Computed values

According to DD-RSH-CAM, a Fe_i center in 2H-MoS2 in P63/mmc, No. 194 has a shortest Fe–S bond length, q = +2 of 2.46 Å and a shortest Fe–S bond length, q = -1 of 2.22 Å.